Simulation summary

HSE06 run on interstitial C near the interface of nitrided SiO2 on the polar faces of 4H-SiC, 2.2 Å into the amorphous SiO2 from interface 2, the C face, (000-1), of 4H-SiC against nitrided SiO2, bonded to 1 O + 1 Si at charge +2, bonded to 1 O + 2 Si at charge -2, Fermi level at the VBM of 4H-SiC, against graphite (remark: one site in one model; includes a wider rearrangement of the stack; not checked against measurements) finished: formation energy (q = +1) = 3.75 eV, formation energy (q = 0) = 4.19 eV